Computed values

Formula	Symmetry	System	Theory	Remark	Surface energy [J/m2]
intermetallic Ba4MgIn	P4/mmm, no. 123	(110)-oriented surface, t_film = 9.0 Å	r2SCAN	-	0.4
barium silver fluoride BaAgF6	C2/m, no. 12	(010)-oriented surface, t_film = 7.7 Å	HSE06	doubtful: it includes the strain energy of another functional's geometry	0.1
mercury zinc sulfide HgZn2S3	R3m, no. 160	(11-20)-oriented surface, t_film = 3.9 Å	PBEsol	-	0.3
rubidium potassium fluoride RbK4F5	C2/m, no. 12	(110)-oriented surface, t_film = 10.8 Å	r2SCAN+D4	-	0.6
chalcopyrite GaAlAs2	-	(110)-oriented surface, t_film = 6.0 Å	mBEEF	doubtful: it includes the strain energy of another functional's geometry	0.8
intermetallic Ru3Ir	P-6m2, no. 187	(11-20)-oriented surface, t_film = 8.1 Å	vdW-DF-cx	doubtful: it includes the strain energy of another functional's geometry	4.2
iridium bismuth oxide Ir2BiO6	P-31m, no. 162	(11-20)-oriented surface, t_film = 5.3 Å	SevenNet-0 (machine-learned potential)	not the ground state	0.9
InAlPSb	R3m, no. 160	(11-20)-oriented surface, t_film = 4.2 Å	PET-OMat-S (machine-learned potential)	-	0.3
IrAsTe	P21/c, no. 14	(001)-oriented surface, t_film = 12.4 Å	r2SCAN	-	1.0
TaNb4Ru5	P4/m	(110) surface, 10.1 Å film	PET-OMAD-S (machine-learned potential)	-	2.5
yttrium iridium phosphide YIr2P2	P4/nmm, no. 129	(100)-oriented surface, t_film = 6.1 Å	PET-MAD-S 1.6 (machine-learned potential)	-	1.3
intermetallic Hf6ZrTi2	P6/mmm, no. 191	(11-20)-oriented surface, t_film = 9.7 Å	r2SCAN	-	2.0
zirconium gallium carbide Zr2GaC	R3m, no. 160	(11-20)-oriented surface, t_film = 9.9 Å	r2SCAN	-	1.9
Sr6N2OF3	C2/m, no. 12	(010)-oriented surface, t_film = 5.6 Å	PBEsol	-	1.0
platinum copper germanide Pt4Cu5Ge	P-1, no. 2	(100)-oriented surface, t_film = 8.5 Å	r2SCAN+rVV10+SOC	doubtful: it includes the strain energy of another functional's geometry	2.1
barium iron nitride BaFeN3	C2/m, no. 12	(010)-oriented surface, t_film = 4.4 Å	WC	doubtful: it includes the strain energy of another functional's geometry	0.6
TiIr8	I4/mmm	(110) surface, 23.0 Å film	PBEsol	-	3.1
zirconium nitride Zr4N	Cmce, no. 64	(110)-oriented surface, t_film = 5.6 Å	HSE06	doubtful: it includes the strain energy of another functional's geometry	2.3
SrAgBiSe3	P21/m	(010) surface, 6.3 Å film	rev-vdW-DF2	doubtful: it includes the strain energy of another functional's geometry	0.7
intermetallic Ti2Al5	C2/m, no. 12	(100)-oriented surface, t_film = 17.0 Å	r2SCAN-L	doubtful: it includes the strain energy of another functional's geometry	1.9
rubidium hafnium chloride Rb2HfCl6	R-3, no. 148	(0001)-oriented surface, t_film = 11.6 Å	r2SCAN	doubtful: it includes the strain energy of another functional's geometry	0.1
aluminum carbide Al2C	P63/mmc, no. 194	(10-10)-oriented surface, t_film = 13.5 Å	PET-OMAD-S (machine-learned potential)	-	1.2
Sr6GeN2	C2/m	(010) surface, 5.3 Å film	HSEsol	doubtful: it includes the strain energy of another functional's geometry	0.4
intermetallic Zr2Sn	Pnma, no. 62	(100)-oriented surface, t_film = 5.9 Å	PBEsol	-	1.7